* Al-for-Zr substitution in the TiN(001)/a-ZrO2/TiN(001) stack (excess O: 5.2 nm⁻²), N = 8.6×10¹³ cm⁻², 2.5 Å from the electrode's outermost plane at interface 1, site with 1 N and 6 O bonds: LAK (remark: one site in one model; includes a wider rearrangement of the stack; only its sign was checked against measurements) ΔΦB,n (> 0 when the effective work function increases) 0.18 eV
* C-for-N substitution in a monoclinic HfO2(010) stack with TiN(001) electrodes on both sides and 7.5 extra O per nm², electrode plane in contact with the oxide, interface 1, first shell of 5 Ti, defect coverage 9.4×10¹³ cm⁻²: r2SCAN (remark: one site in one model; only its sign was checked against measurements) ΔΦB,n (> 0 when the effective work function increases) 0.05 eV